r2SCAN+D3(BJ) run on AlPS4 (aluminum thiophosphate) (space group C2/m), two-dimensional structure, 2 layers finished: ionisation energy = 6.4 eV
DFT (PBEsol) run on CuInS2 (space group Pnma), (100) surface, 19.2 Å film finished: ionisation energy = 5.7 eV; vs measured: CuInS2 (I-42d): ionisation energy = 5.05 eV
EV93 run on BiSrNa, film with its surfaces parallel to the (10-10) planes, about 7 Å thick (on the ordered crystal's own axes), with Ba for the outermost Sr finished: ionisation energy = 2.5 eV
r2SCAN meta-GGA run on Zn4S3Te(11-20) (space group R3m), 9.8 Å film finished: ionisation energy = 5.5 eV
BEEF-vdW run on NbRbFr2Te4(100) (space group I-42m), 18.4 Å film (remark: doubtful: the cells may differ in a second way, such as a distortion that only some of them made, so their differences needn't come from the stated change) finished: ionisation energy = 4.9 eV
HISS+SOC run on ScTaO4 (scandium tantalate) (space group P2/m), two-dimensional structure, 1 layer finished: ionisation energy = 9.8 eV
HSE06 hybrid DFT run on AlP (space group P42/mnm), (001) surface, 7.8 Å film finished: ionisation energy = 6.3 eV
MS-B86bl run on Cd2SSe(110) (space group I-42d), 8.4 Å film finished: ionisation energy = 5.8 eV
r2SCAN meta-GGA run on NiInO3(11-20) (space group R3c), 7.8 Å film finished: ionisation energy = 6.4 eV
r2SCAN+rVV10 run on HfSTe (space group P21/m), two-dimensional structure, 2 layers finished: ionisation energy = 5.1 eV
revTPSS run on AlGaN2(010) (space group Pna21), 15.7 Å film finished: ionisation energy = 5.9 eV
HISS run on Al2BP3, (100) film, about 7 Å thick (on the ordered crystal's own axes), with As for the outermost P finished: ionisation energy = 6.1 eV
BEEF-vdW run on wolframite-type nickel molybdate(001) (space group P2/c), 9.7 Å film (remark: not the ground state) finished: ionisation energy = 6.7 eV
DFT-LDA run on Ga3As2Sb (space group P31m), (10-10) surface, 18.5 Å film finished: ionisation energy = 4.8 eV
r2SCAN meta-GGA run on Hg4MgSeTe4(010) (space group Imm2), 9.1 Å film (remark: doubtful: the cells may differ in a second way, such as a distortion that only some of them made, so their differences needn't come from the stated change) finished: ionisation energy = 5.3 eV
HSE06 hybrid DFT run on PbI2 (lead(II) iodide) (space group P3m1), two-dimensional structure, 4 layers finished: ionisation energy = 6.7 eV